First-principles data

r2SCAN gives V_S (q = 0) in NbNaS2 (No. 194) (S-rich conditions) a ΔEf of 4.16 eV.
r2SCAN+D4 predicts that BiTmTe3 (No. 11) has a formation energy of -0.93 eV/atom.